| Crystal | Space group | Method | Result |
|---|---|---|---|
| CrTiVSe4 | Cm | r2SCAN | free path beyond which half of the heat is carried at 300 K by the Boltzmann equation in r2SCAN 36.5 nm; share of the heat-carrying phonons' scattering that is by four-phonon collisions at 300 K by the Boltzmann equation in r2SCAN 3.9 % |
| Hf4PdC3 | R-3m | r2SCAN | free path beyond which half of the heat is carried at 300 K by the Boltzmann equation in r2SCAN 13.9 nm; share of the heat-carrying phonons' scattering that is by four-phonon collisions at 300 K by the Boltzmann equation in r2SCAN 11.5 % |
| stannite-type Cu2HgGeTe4 | - | r2SCAN | free path beyond which half of the heat is carried at 300 K by the Boltzmann equation in r2SCAN 86.9 nm; share of the heat-carrying phonons' scattering that is by four-phonon collisions at 300 K by the Boltzmann equation in r2SCAN 21.0 % |
| Mo2O3 | R-3c | r2SCAN | free path beyond which half of the heat is carried at 300 K by the Boltzmann equation in r2SCAN 72.8 nm; share of the heat-carrying phonons' scattering that is by four-phonon collisions at 300 K by the Boltzmann equation in r2SCAN 0.9 % |
| GdGaCl | P-3m1 | r2SCAN+rVV10 | free path beyond which half of the heat is carried at 300 K by the Boltzmann equation in r2SCAN 68.7 nm; share of the heat-carrying phonons' scattering that is by four-phonon collisions at 300 K by the Boltzmann equation in r2SCAN 6.0 % |
| Al8SiO14 | Pmc21 | r2SCAN+rVV10 | free path beyond which half of the heat is carried at 300 K by the Boltzmann equation in r2SCAN 26.2 nm; share of the heat-carrying phonons' scattering that is by four-phonon collisions at 300 K by the Boltzmann equation in r2SCAN 4.3 % |
| TlPm3Te2 | C2/c | r2SCAN+rVV10 | free path beyond which half of the heat is carried at 300 K by the Boltzmann equation in r2SCAN 48.8 nm; share of the heat-carrying phonons' scattering that is by four-phonon collisions at 300 K by the Boltzmann equation in r2SCAN 11.9 %; rise in the lattice thermal conductivity in r2SCAN with dispersion forces at 300 K with one isotope of each element 1.2 % |
| Lu2TeO6 | P4_2/mnm | r2SCAN | free path beyond which half of the heat is carried at 300 K by the Boltzmann equation in r2SCAN 75.1 nm; mean lattice thermal conductivity with one isotope of each element at 300 K by the Boltzmann equation in r2SCAN 14.19 W/(m K); share of the heat-carrying phonons' scattering that is by four-phonon collisions at 300 K by the Boltzmann equation in r2SCAN 5.0 % |
| CuC4N2H4Cl2 | C2/m | r2SCAN+rVV10 | free path beyond which half of the heat is carried at 300 K by the Boltzmann equation in r2SCAN 9.1 nm; share of the heat-carrying phonons' scattering that is by four-phonon collisions at 300 K by the Boltzmann equation in r2SCAN 29.2 % |
| BaSrCoN2 | C2/m | r2SCAN | free path beyond which half of the heat is carried at 300 K by the Boltzmann equation in r2SCAN 10.4 nm; share of the heat-carrying phonons' scattering that is by four-phonon collisions at 300 K by the Boltzmann equation in r2SCAN 7.6 % |
| BaZn2(PO4)2 | P2_1/c | r2SCAN | free path beyond which half of the heat is carried at 300 K by the Boltzmann equation in r2SCAN 20.1 nm; share of the heat-carrying phonons' scattering that is by four-phonon collisions at 300 K by the Boltzmann equation in r2SCAN 33.8 % |
| Cu2ZnSnTe2Se2 | C2 | r2SCAN+rVV10 | free path beyond which half of the heat is carried at 300 K by the Boltzmann equation in r2SCAN 129.1 nm; share of the heat-carrying phonons' scattering that is by four-phonon collisions in r2SCAN with dispersion forces at 300 K 14.6 % |
| MgHfN2 | I4_1/amd | r2SCAN+rVV10 | free path beyond which half of the heat is carried at 300 K by the Boltzmann equation in r2SCAN 275.5 nm; mean lattice thermal conductivity with one isotope of each element at 300 K by the Boltzmann equation in r2SCAN 17.38 W/(m K); share of the heat-carrying phonons' scattering that is by four-phonon collisions at 300 K by the Boltzmann equation in r2SCAN 10.3 % |
| MnAs2Se4 | C2/m | r2SCAN+rVV10 | free path beyond which half of the heat is carried at 300 K by the Boltzmann equation in r2SCAN 14.1 nm; share of the heat-carrying phonons' scattering that is by four-phonon collisions at 300 K by the Boltzmann equation in r2SCAN 7.0 % |
| Mn3CrSe6 | R-3 | r2SCAN | free path beyond which half of the heat is carried at 300 K by the Boltzmann equation in r2SCAN 18.2 nm; share of the heat-carrying phonons' scattering that is by four-phonon collisions at 300 K by the Boltzmann equation in r2SCAN 6.1 % |
| MgScCrS4 | Imma | r2SCAN | free path beyond which half of the heat is carried at 300 K by the Boltzmann equation in r2SCAN 135.3 nm; share of the heat-carrying phonons' scattering that is by four-phonon collisions in r2SCAN at 300 K 5.6 % |